[BEEF-vdW on rescaled rev-vdW-DF2 geometries] interstitial fluorine just below the silicon-terminated (011) surface of IrSi, axis convention b < a < c, 5.1 F atoms per nm² (4 per cell), most weakly bound atom in the most stable site within the top 2.15 Å below the surface, other atoms of the layer left on the surface (remark: the same calculation in rev-vdW-DF2 missed its lab check on pure metals; a host atom moved far off its site): E_rel with respect to F_ads = 3.85 eV